DFT results

Within DFT-r2SCAN, TaSiCSn [Pmm2] (on the lattice of PbSiCSn) is found to have a reflectance at 589 nm of 38.95 %, a real refractive index (589 nm) of 2.686, an optical extinction coefficient at a wavelength of 589 nm of 2.003, a real refractive index (193 nm) of 1.515 and an optical extinction coefficient at a wavelength of 193 nm of 2.116.
V2MoTe6 [P-6m2] was studied in r²SCAN+rVV10, where its magnetic moment equals 0.22 μB/atom.
Within PET-OMat-S (machine-learned potential), beta-WB [Cmcm] (-1.6% uniaxial strain parallel to [010]) is found to have a strain-induced change in total energy of 3.315 meV atom⁻¹ and a longitudinal stress in uniaxial tension (+) or compression (−) of -6.250 GPa.
Ce2CoNiN [P4/mmm] was studied in MACE-MPA-0 (machine-learned potential), where its lowest q = 0 optical phonon frequency ν_opt (minus sign if imaginary) equals -59.88 1/cm.
Within DFT-PBEsol, MgCoPt2B [P4/mmm] is found to have a theoretical band gap of 0.00 eV.
Within DFT-PBEsol, Pd6Te [R-3m] is found to have a near-Fermi-level density of states (DOS, window half-width ≈ 0.2 eV) of 0.672 states/eV per atom, a second-order elastic constant C11 of 272.4 GPa, a second-order elastic constant C12 of 155.7 GPa, a second-order elastic constant C13 of 110.4 GPa, a second-order elastic constant C33 of 313.6 GPa and a second-order elastic constant C44 of 24.72 GPa.
Within DFT-r2SCAN, RbTlCu2H4 [F-43m] (at the lattice parameters of RbKCu2H4) is found to have a hole effective mass (harmonic mean over directions) of 0.439 mₑ.
Within DFT-r2SCAN, Pd2PtC2 [C2] (-1.5% biaxial strain in the (010) plane) is found to have a near-Fermi-level density of states (DOS, window half-width ≈ 0.2 eV) of 0.410 states/eV per atom, a strain-induced change in total energy of 2.948 meV atom⁻¹ and a ⟨σ∥⟩ (tension positive) of -2.703 GPa.
Within N12-SX, Ba2ZnAsSb [Cmc21] is found to have a theoretical band gap of 0.56 eV.
ZrTaW2C4 [C2/m] was studied in DFT-HSE06, where its near-Fermi-level density of states (DOS, window half-width ≈ 0.2 eV) equals 0.164 states/eV per atom.
Ru2AgNiAl4 [P4mm] was studied in AM05 (remark: doubtful: it includes the strain energy of another functional's geometry), where its enthalpy of formation equals -0.53 eV per atom.
Within DFT-PBEsol, ScTiTaO6 [P-31c] is found to have a CBM effective mass of 1.68 mₑ.
MoNbCo2Si4 [P-4m2] was studied in RPA@r²SCAN, where its enthalpy of formation equals -0.16 eV per atom.
Within DFT-PBEsol, YZrFeGe2 [C2/m] is found to have an atomic volume of 17.7 Å³ per atom.
RuTiTaO6 [P42nm] (-1.5% biaxial strain in the (001) plane) was studied in DFT-HSE06, where its highest spin moment of any atom equals 0.850 μ_B.
K4Na2SbBi [P-6m2] was studied in DFT-PBEsol (remark: doubtful: the gap is so narrow that the bands may be inverted), where its hole effective mass (harmonic mean over directions) equals 0.330 mₑ.
ordered Ba0.5Sr0.5Nb2O6 [P2/m] ((100) in-plane biaxial strain of -2.4%) was studied in DFT-r2SCAN (remark: doubtful), where its hole effective mass (harmonic mean over directions) equals 1.844 mₑ.
Within DFT-HSE06, Sc2Se2Te [R3m] is found to have a theoretical band gap of 1.05 eV.
Within GW (G₀W₀@r²SCAN), C5OsSe5 [C2/c] is found to have a theoretical min. direct gap of 2.282 eV.
Within sX-LDA, ordered Mg0.75Hg0.25Se0.5Te0.5 [Amm2] is found to have an absorption edge at α = 10 μm⁻¹ of 2.550 eV, a reflectance at 589 nm of 21.25 %, a real refractive index (589 nm) of 2.690, an optical extinction coefficient at a wavelength of 589 nm of 0.215, a real refractive index (193 nm) of 2.155 and an optical extinction coefficient at a wavelength of 193 nm of 1.845.
Ca4RhAg3 [R-3m] was studied in DFT-r2SCAN, where its enthalpy of formation equals -0.30 eV per atom.
Within DFT-r2SCAN, Na2LiCa6N3Se3 [C2/m] ((100) in-plane biaxial strain of +1.5%) is found to have an atomic volume of 20.3 Å³ per atom.
SnCdSSe [P2/m] (-1.6% biaxial strain in the (001) plane) was studied in DFT-PBEsol (remark: doubtful), where its optical extinction coefficient at a wavelength of 589 nm equals 1.835.
Nd3Pt2In3 [P-62m] was studied in PBEsol+SOC, where its magnetic moment equals 1.25 μB/atom.